Calculations on Cu$_{2}$SnTe$_{3}$ in Imm2, No. 44 ((001) in-plane biaxial strain of -0.8%) with PET-MAD-S 1.6 (machine-learned potential) yield a volume of 28.6 Å³/atom.
With r2SCAN, we obtain for Ru$_{2}$GaAl in Fm-3m, No. 225 a volume of 13.4 Å³/atom.